{"formula": "SiH₃OC(CH₃)(CHC(CH₃)(O))* → SiH₃* + acac* on Rh(111)", "case": "acac: acetylacetonate", "xc": "harmonic transition-state theory on r2SCAN+rVV10//rev-vdW-DF2", "remark": "the same calculation in rev-vdW-DF2 missed its lab check on barriers; a lower, chelated state may have been missed; the barrier may be far too high, as the path may not begin at the reactant's lowest pose; it probably has a faster way to split; no saddle was found on the path; the slab's lower magnetic state isn't used; a reactant or product has no intact minimum; further bonds break past the saddle", "log10 of the forward rate constant in s⁻¹ (200 °C)": 1.4, "log10 of the forward rate constant in s⁻¹ (300 °C)": 3.8, "log10 of the forward rate constant in s⁻¹ (400 °C)": 5.4}
{"formula": "reaction Ru(C6H6)(chd)* → Ru(cyclo[CCHCHCHCHCH])(chd)* + H* on Ru(0001) precovered with 3.8 CO per nm²", "case": "1.59 nm² cell, chd: 1,3-cyclohexadiene", "xc": "harmonic transition-state theory on rev-vdW-DF2", "remark": "this method missed its lab check on clean surfaces' barriers", "log10 of the forward rate constant in s⁻¹ (200 °C)": 4.8, "log10 of the forward rate constant in s⁻¹ (300 °C)": 6.3, "log10 of the forward rate constant in s⁻¹ (400 °C)": 7.4, "log10 of the backward rate constant in s⁻¹ (300 °C, per site at unit coverages)": -14.9}